rev-vdW-DF2 predicts that Co(CH3C(O)CHC(CH2)O)(acac)2 adsorbed on Al/Co-terminated CoAl(110) (acac: acetylacetonate) (remark: close to its periodic image, so may depend on the cell's size) has a shortest bond from adsorbate Co to surface Co of 2.35 Å, a shortest bond from adsorbate Co to surface Al of 2.86 Å, a shortest bond from adsorbate C to surface Co of 1.95 Å, a shortest bond from adsorbate C to surface Al of 2.48 Å, a shortest bond from adsorbate O to surface Al of 1.89 Å and a shortest bond from adsorbate O to surface Co of 1.97 Å. rev-vdW-DF2 predicts that CoHCl* on Co(0001) has a shortest bond from adsorbate Co to surface Co of 2.23 Å, a shortest bond from adsorbate Cl to surface Co of 2.36 Å, a shortest bond from adsorbate H to surface Co of 1.66 Å, a Co-Cl bond length within the adsorbate of 2.19 Å and a Co-H bond length within the adsorbate of 1.62 Å.